DFT results

crystal & symmetry & functional & calculated energy gap [eV] \\
\hline
Rh$_{5}$MgP & P4/mmm & optB86b-vdW & 0.00 \\